First-principles data

compound & symmetry & case & theory & result \\
\hline
AgCuAl & R3m & - & PET-OMAD-S (machine-learned potential) & K$_0$ 114 GPa \\
TbAs & Fm-3m & +1% uniaxial strain along [110] & DFT (r2SCAN) & net magnetic moment μ 3.00 Bohr magnetons per atom \\